At the AM05 level, a P-on-Ge substitution in SnSiGe₂ in No. 115 (1 in 16) (remark: doubtful: it includes the strain energy of another functional's geometry) shows a substitution energy E_sub of 0.30 eV.